## cesium rubidium oxide (CsRbO2) (#5), C2 order with 62% unlike pairs
HSE06 hybrid DFT results
density: 4.230 g/cm³
avg. NN distance rNN: 2.182 Å
lattice parameter a: 15.64 Å
unit-cell edge length b: 7.568 Å
unit cell dimension c: 7.356 Å
cell angle beta (conventional cell): 115.4 degrees

## Ag4InGa intermetallic (#63), -1.5% biaxial strain in the (100) plane
r2SCAN meta-GGA results
V/N: 17.8 Å³ per atom

## manganese iron zirconium germanide (MnFeZrGe2) (#119)
DFT-LDA results
total magnetic moment per atom: 0.68 μB per atom

## GaSb2Se (#12), started as C2/m
DFT (PBEsol) results
V/N: 30.1 Å³ per atom

## Ta2V intermetallic (#139)
SevenNet-0 (machine-learned potential) results
bulk modulus: 209 GPa

## IrCo2Ni8 intermetallic (#12)
r2SCAN meta-GGA results
total magnetic moment per atom: 0.93 μB per atom

## FePt2Ni8 (C2/m)
SevenNet-0 (machine-learned potential) results
modulus of rigidity (Hill average): 47.92 GPa
VRH Young's modulus: 134.4 GPa
polycrystalline Poisson's ratio ν (Hill average): 0.403
longitudinal sound velocity vl (polycrystalline): 5.010 km s⁻¹
vt (polycrystal): 2.022 km s⁻¹
θD from the mean sound velocity: 299.5 K

## C7H10N2O2 (#2), at 6 GPa
r²SCAN+D3(BJ) results
lowest zone-center optical phonon frequency (negative if imaginary): 103.2 1/cm

## ruthenium cobalt silicide (Ru2Co3Si10) (#166), at 5 GPa
PET-OMat-S (machine-learned potential) results
V/N: 13.4 Å³ per atom

## Co2Ag2CuIr intermetallic (#12)
PET-OMat-S (machine-learned potential) results
enthalpy of formation: 0.33 eV atom⁻¹

## cobalt nickel germanide (CoNi3Ge2) (#99), +2.4% biaxial strain in the (001) plane
r2SCAN meta-GGA results
electronic DOS in a window of about ±0.2 eV centered on the Fermi energy: 0.695 states/eV per atom
strain energy Es: 9.957 meV/atom
average in-plane stress (tensile positive): 5.461 GPa

## NiAu2 intermetallic (#65), Amm2 order
r2SCAN meta-GGA results
V/N: 15.3 Å³ per atom

## B20 CrGe (#198), spins parallel
DFT (PBEsol) results
calculated band gap: 0.00 eV

## Hg7O3Cl2 (Pbcm)
HSE06 hybrid DFT results
longest O–neighbour distance in the first coordination sphere: 2.333 Å

## Ta3FePd (Cmme)
EAM (force field) results
remark: without LO-TO splitting
highest optical phonon frequency at Γ: 206 1/cm

## Pb5CdSeTe5 (#156), -1.6% biaxial strain in the (0001) plane
SCAN+rVV10 results
hole conductivity effective mass (directional harmonic mean): 0.174 m_0